Calculated properties

Compound & Symmetry & Method & Remark & Magnetization M [μB per atom] \\
\hline
Zr3Pb2C2 & R-3m & PBEsol & - & 0.0 \\
Ta3SiC2 & P6_3/mmc & r2SCAN & - & 0.0 \\
AcFe9Si4 & R-3m & r2SCAN & the magnetic order is undecided & 0.0 \\
Pd2PtGa & P4/mbm & r2SCAN & - & 0.0 \\
BiPtTe & P213 & r²SCAN+rVV10 & - & 0.0 \\
LiBaYTe3 & Cmcm & r2SCAN & - & 0.0 \\
Ba2IrO6 & Fm-3m & r2SCAN & - & 0.1 \\
CsSbSe2 & P-1 & r²SCAN+rVV10 & - & 0.0 \\
AgBi2Te4 & R-3m & LDA & - & 0.0 \\
Hf2Tl2C & P63/mmc & r2SCAN & - & 0.0 \\
LiSrAs & Pnma & r²SCANh & - & 0.0 \\
IrPS & P2_13 & HSE06 & - & 0.0 \\